{"formula": "Si_C defect near the SiO₂/4H-SiC(112̄0) interface after nitridation of the SiO₂", "case": "5.3 Å into the 4H-SiC from interface 2, at a site bonded to 4 Si", "xc": "HSE", "remark": "one site in one model; this method missed its lab check", "defect level (+1/0) above EV of 4H-SiC [eV]": 0.25, "energy of the 4H-SiC CBM above the +1/0 transition level [eV]": 2.88, "(+1/0) charge transition level above the VBM of amorphous SiO₂ [eV]": 2.85, "(+1/0) charge transition level below the CBM of amorphous SiO₂ [eV]": 4.62}